First-principles data

Task: estimate the PBEsol on r2SCAN geometries result for Ga solute in Si2Ta (space group No. 180) (element-rich limits at μ_i = μ_i(pure element) or where a vacancy formation energy reaches zero, other compounds neglected) (remark: the same calculation in r2SCAN missed its lab check).
Answer: Q (V_Si mechanism, equilibrium, Ta-rich, from the most stable site) 2.19 eV and activation energy for Si-vacancy-mediated diffusion at equilibrium under Si-rich conditions, referenced to the most stable site 3.06 eV

Q: What does optB86b-vdW on r2SCAN geometries give for K solute in RhSi (space group No. 62) (element-rich limits at μ_i = μ_i(pure element) or where a vacancy formation energy reaches zero, other compounds neglected) (remark: the same calculation in r2SCAN missed its lab check; this route is in doubt)?
A: The Q (V_Si mechanism, equilibrium, Rh-rich, from the most stable site) is 2.17 eV and the activation energy for Si-vacancy-mediated diffusion at equilibrium under Si-rich conditions, referenced to the most stable site is 4.92 eV.

Q: What does optB86b-vdW on r2SCAN geometries give for Al solute in NbSi2 (space group No. 180) (element-rich limits at μ_i = μ_i(pure element) or where a vacancy formation energy reaches zero, other compounds neglected) (remark: the same calculation in r2SCAN missed its lab check)?
A: The Q (V_Si mechanism, equilibrium, Nb-rich, from the most stable site) is 2.38 eV and the activation energy for Si-vacancy-mediated diffusion at equilibrium under Si-rich conditions, referenced to the most stable site is 3.18 eV.

Q: What does optB86b-vdW on r2SCAN geometries give for dissolved Au in IrSi (space group Pnma) (rich limits set by the pure elements or spontaneous vacancies, ignoring other compounds) (remark: the same calculation in r2SCAN missed its lab check)?
A: The Q (V_Si mechanism, equilibrium, Ir-rich, from the most stable site) is 3.63 eV and the activation energy for Si-vacancy-mediated diffusion at equilibrium under Si-rich conditions, referenced to the most stable site is 7.52 eV.